r²SCAN run on GaZnBO4 [R3] finished: theoretical density = 4.69 g cm⁻³, signed distance to the hull of all other phases (positive above) = 73 meV atom⁻¹, cohesive energy = 5.23 eV/atom
r²SCAN run on ZnSiO3 [R3c] finished: theoretical density = 5.61 g cm⁻³, signed distance to the hull of all other phases (positive above) = 225 meV atom⁻¹, cohesive energy = 5.20 eV/atom [measured: ZnSiO3 (amorphous): density 3.86 g/cm³ (glass)]
r²SCAN run on Al3Ni2Si [P-4m2] finished: theoretical density = 4.38 g cm⁻³, signed distance to the hull of all other phases (positive above) = 46 meV atom⁻¹, cohesive energy = 4.61 eV/atom, density of states at the Fermi energy = 0.36 per eV per atom
r²SCAN+rVV10 run on Nb3TiAg8Sr3O13 [P-1] finished: theoretical density = 6.82 g cm⁻³, signed distance to the hull of all other phases (positive above) = 49 meV atom⁻¹, cohesive energy = 5.59 eV/atom, density of states at the Fermi energy = 0.09 per eV per atom
r²SCAN+rVV10 run on W4Bi3P3S8 [P3] finished: theoretical density = 6.87 g cm⁻³, signed distance to the hull of all other phases (positive above) = 116 meV atom⁻¹, cohesive energy = 4.75 eV/atom
r²SCAN+U run on ULi3F6 [P2_1/m] finished: theoretical density = 5.87 g cm⁻³, signed distance to the hull of all other phases (positive above) = 51 meV atom⁻¹
HSE06 run on PtIrTaTiGe2 [Pmc2_1] finished: theoretical density = 13.71 g cm⁻³, signed distance to the hull of all other phases (positive above) = 162 meV atom⁻¹
r²SCAN run on HgZnTe2 [I-42d] finished: theoretical density = 6.81 g cm⁻³, signed distance to the hull of all other phases (positive above) = 5 meV atom⁻¹, cohesive energy = 2.00 eV/atom
r²SCAN run on TlHgEr [P6_3mc] finished: theoretical density = 12.71 g cm⁻³, signed distance to the hull of all other phases (positive above) = 17 meV atom⁻¹, density of states at the Fermi energy = 0.15 per eV per atom
r²SCAN+rVV10 run on InBiO2 [P6_3/mmc] finished: theoretical density = 8.90 g cm⁻³, signed distance to the hull of all other phases (positive above) = 59 meV atom⁻¹, cohesive energy = 4.14 eV/atom, density of states at the Fermi energy = 0.13 per eV per atom
r²SCAN run on MgZn2-type Tc2Th, spin polarisation off finished: theoretical density = 12.26 g cm⁻³, cohesive energy = 6.28 eV/atom, density of states at the Fermi energy = 0.735 per eV per atom
r²SCAN+rVV10 run on Bi2Mg [R-3m], spin polarisation off finished: theoretical density = 7.70 g cm⁻³, cohesive energy = 2.30 eV/atom, density of states at the Fermi energy = 0.677 per eV per atom
rev-vdW-DF2 run on NaHfS2 [P63/mmc] finished: theoretical density = 5.71 g cm⁻³, signed distance to the hull of all other phases (positive above) = 45 meV atom⁻¹, density of states at the Fermi energy = 0.57 per eV per atom
r²SCAN run on Fr2CsH3 [P-3m1] finished: theoretical density = 5.43 g cm⁻³, signed distance to the hull of all other phases (positive above) = 25 meV atom⁻¹
r²SCAN run on triclinic Mg2B2O5 finished: theoretical density = 2.92 g cm⁻³, signed distance to the hull of all other phases (positive above) = -17 meV atom⁻¹, cohesive energy = 6.18 eV/atom [measured: density 2.92 g/cm³ (triclinic)]
r²SCAN run on TaHfC2 [P4/mmm] finished: theoretical density = 13.58 g cm⁻³, signed distance to the hull of all other phases (positive above) = 28 meV atom⁻¹, cohesive energy = 8.30 eV/atom, density of states at the Fermi energy = 0.26 per eV per atom [measured: Ta0.5Hf0.5C (alloy, rock salt, Fm-3m): density 13.6 g/cm³ (X-ray diffraction)]